First-principles data

* non-crystalline In–Ga–Zn oxide with [In]:[Ga]:[Zn] = 1:2:1, Ga atom (bonded to 4 O at 1.83 to 1.89 Å), defect-free quenched configuration #3: r2SCAN with semicore states (remark: such values missed their lab check; a learned potential made the glass) ⁷¹Ga quadrupole coupling constant (C_Q) 20.9 MHz